Calculated properties

| crystal | case | method | remark | oxygen K-edge photoabsorption cross section at peak 1 of 2 [Mb] | cross section at the 2nd of 2 maxima in the O K-edge NEXAFS [Mb] |
|---|---|---|---|---|---|
| amorphous InGaZnO4 of low density (4.75 g/cm³) | O atom (of a hydroxyl; neighbours Ga at 1.94 Å (which has 4 O), Zn at 2.19 Å (4 O), Zn at 2.21 Å (4 O); H at 0.989 Å; 0.99 Å from the defect) at interstitial H (charge +1; as a hydroxyl; nearest metals Ga at 2.4 Å, Ga at 2.6 Å, Zn at 2.7 Å, Zn at 2.9 Å and In at 3.2 Å), 1 eV broadening, energy scale calibrated to ZnO's measured peak | LAK with a full core hole on r²SCAN geometries | not checked against measurements; a learned potential made the glass | 1.14 | 1.39 |